Calculated properties

[r²SCAN] monoclinic Al8SnO14 in #12: K0 = 179 GPa
[r²SCAN] cubic Y2IrAg in #225: magnetization M = 0.00 μ_B/atom
[r²SCAN] rhombohedral CoMnScSbO6 in #146, (01-15) surface plane (remark: may be polar): surface energy σ = 1.12 J/m^2
[r²SCAN] tetragonal Ni3Cu2Be4Bi in #129: magnetization M = 0.02 μ_B/atom
[GGA-PBEsol] rhombohedral NaCeZr2N4 in #166: modulus of elasticity in shear = 80 GPa, Young modulus = 199 GPa
[HSE] cubic CaLu2O4 in #227: calculated bandgap energy = 5.44 eV
[r²SCAN] AlZr6Nb6N15 in C2/m: enthalpy of formation = -1.36 eV atom⁻¹
[r2SCAN+rVV10] orthorhombic Zr2N2Te in #62: modulus of elasticity in shear = 44 GPa, Young modulus = 115 GPa